DFT results

compound; space group; system; experiment; theory; result
intermetallic Au₃Ag₄In₂(001) surface; No. 12; 8.2 Å thick layer; -; PBEsol; work function 4.7 eV
ScInSe3; Cmc21; -; -; LDA; calculated band gap 0.5 eV
AsCa₄Cd₂PSb₂; No. 8; -; -; TPSS; volume 28 Å³ per atom
La2Ir4Ge3Si; C222; Zn substituting for Ge (4-fold site), 1 in 9; -; r²SCAN; "lattice constant a 6.021 Å; lattice constant b 6.012 Å; lattice constant c 10.20 Å; mean distance from the doped site to its 4 nearest neighbours 2.504 Å; change in volume per atom -0.094 %"
HfLaO₆Sb; No. 149; -; -; SevenNet-l3i5 (machine-learned potential); "shear modulus (Hill average) 52.06 GPa; Young's modulus (Hill average) 137.1 GPa; elastic constant C11 240.8 GPa; elastic constant C12 119.9 GPa; elastic constant C13 84.30 GPa; elastic constant C33 134.4 GPa"
intermetallic Ba₂Mg₄In₃Ga; No. 21; tin incorporated on the indium sublattice (5-fold site), 1/9 substitution; -; r²SCAN; "lattice constant a 6.851 Å; lattice constant b 6.911 Å; lattice constant c 12.27 Å; mean distance from the doped site to its 5 nearest neighbours 2.905 Å; change in volume per atom -0.312 %"
Ta4GaAlC2; P-6m2; N substituting for C, 1 in 8; -; r²SCAN; "lattice constant a 3.086 Å; lattice constant c 13.76 Å; mean distance from the doped site to its 6 nearest neighbours 2.175 Å; change in volume per atom -0.308 %"
rock-salt YS; Fm-3m; -; a = 5.466 Å (NaCl type); r²SCAN; lattice constant a 5.524 Å